Formula & Case & Method & Average Ru-Cl bonding distance, added atoms to substrate atoms [angstrom] \\
\hline
Ru(10-10) surface of hcp Ru with one chemisorbed Cl atom per cell & cut leaving the top layer 0.78 Å over the layer below, lateral cell area 92 Å² & DFT (r2SCAN) & 2.39 \\